DFT results

crystal; system; theory; remark; ¹⁷O C_Q [MHz]
InGaZnO₄ in a low-density amorphous state at 5.53 g/cm³; O atom (bonded to 1 Ga and 2 Zn at 1.83 to 1.96 Å), defect-free, quenched sample 2; HSE06 on r²SCAN geometries; "such values missed their lab check; a learned potential made the glass"; 3.25